Computed values

ReIr in P-6m2, 193Ir Mössbauer spectrum / r2SCAN / isomer shift (IS) at the Ir site relative to Ir metal 0.39 mm/s